Simulation summary

InSiTe₃ (space group C2/m) was studied in r2SCAN+rVV10 and r2SCAN, where its effective LO phonon energy ħω_LO equals 17 meV.

Within r2SCAN+rVV10 and r2SCAN, WSeS (tungsten sulfoselenide) (space group P3̄m1) is found to have an effective LO phonon energy ħω_LO of 33 meV.

InGa3N4 (space group P3m1) was studied in r²SCAN, where its effective LO phonon energy ħω_LO equals 84 meV.

Within r2SCAN+rVV10 and r2SCAN, Tl₄CdI₆ (space group P4/mnc) is found to have an effective LO phonon energy ħω_LO of 11 meV.

CsDyS₂ (space group R3̄m) was studied in r2SCAN+rVV10 and r2SCAN, where its effective LO phonon energy ħω_LO equals 33 meV.

Sr₄N₂S (space group Cmcm) was studied in r²SCAN, where its effective LO phonon energy ħω_LO equals 37 meV.

CdZn₂S₃ (space group Cc) was studied in r²SCAN, where its effective LO phonon energy ħω_LO equals 40 meV.

CsSm₂CuSe₄ (space group Cmcm) was studied in r2SCAN+rVV10 and r2SCAN, where its effective LO phonon energy ħω_LO equals 23 meV.

Within r²SCAN, Y₂O₂Se (yttrium oxyselenide) (space group P6₃/mmc) is found to have an effective LO phonon energy ħω_LO of 54 meV.

MgBeSi₂P₄ (space group I4̄) was studied in r²SCAN, where its effective LO phonon energy ħω_LO equals 61 meV.

Within r²SCAN, α-TeO2 (space group P41212) is found to have an effective LO phonon energy ħω_LO of 58 meV.

Within r²SCAN, LiNbO3-type zinc metastannate is found to have an effective LO phonon energy ħω_LO of 62 meV.

Within r2SCAN+rVV10 and r2SCAN, Sr₂Sb₂O₂Te₃ (space group C2/m) is found to have an effective LO phonon energy ħω_LO of 19 meV.

Within r²SCAN, HfPN₃ (space group C2/c) is found to have an effective LO phonon energy ħω_LO of 77 meV.

K₂TeI₆ (potassium hexaiodotellurate) (space group P2₁/c) was studied in r2SCAN+rVV10 and r2SCAN, where its effective LO phonon energy ħω_LO equals 17 meV.

Within r2SCAN+rVV10 and r2SCAN, Sc₂GeTe₄ (space group C2/m) is found to have an effective LO phonon energy ħω_LO of 21 meV.

PbSb₂Te₄ (space group R3̄m) was studied in r2SCAN+rVV10 and r2SCAN, where its effective LO phonon energy ħω_LO equals 15 meV.

NaLi₂Sb (space group Fm3̄m) was studied in r²SCAN, where its effective LO phonon energy ħω_LO equals 27 meV.

Within r2SCAN+rVV10 and r2SCAN, TlHoTe₂ (space group R3̄m) is found to have an effective LO phonon energy ħω_LO of 16 meV.

Al₂TeS₂ (space group I4₁md) was studied in r2SCAN+rVV10 and r2SCAN, where its effective LO phonon energy ħω_LO equals 43 meV.

Within r²SCAN, Ca₅N₂S₂ (space group C2/m) is found to have an effective LO phonon energy ħω_LO of 47 meV.

AgGaAl₄S₈ (space group P4̄2m) was studied in r²SCAN, where its effective LO phonon energy ħω_LO equals 45 meV.

Within r2SCAN+rVV10 and r2SCAN, Ba₂HfSe₃S (space group Immm) is found to have an effective LO phonon energy ħω_LO of 25 meV.

Within r2SCAN+rVV10 and r2SCAN, AgGaSe2 (space group P-4m2) is found to have an effective LO phonon energy ħω_LO of 26 meV.

Within r2SCAN+rVV10 and r2SCAN, C10H8ClCuN2S (space group P-1) is found to have an effective LO phonon energy ħω_LO of 28 meV.

Ag₃NbTe₄ (space group P4̄3m) was studied in r2SCAN+rVV10 and r2SCAN, where its effective LO phonon energy ħω_LO equals 14 meV.

LaMoN₃ (space group R3c) was studied in r²SCAN, where its effective LO phonon energy ħω_LO equals 67 meV.

B1 calcium oxide was studied in r²SCAN, where its effective LO phonon energy ħω_LO equals 70 meV.

SnSe (space group P21/m) was studied in r2SCAN+rVV10 and r2SCAN, where its effective LO phonon energy ħω_LO equals 21 meV.

Within r²SCAN, Sr₂CaO₃ (space group P3̄m1) is found to have an effective LO phonon energy ħω_LO of 62 meV.

Within r²SCAN, half-Heusler HfRhAs (space group F-43m) is found to have an effective LO phonon energy ħω_LO of 29 meV.

Within r2SCAN+rVV10 and r2SCAN, InGeS₃ (space group P3̄1m) is found to have an effective LO phonon energy ħω_LO of 31 meV.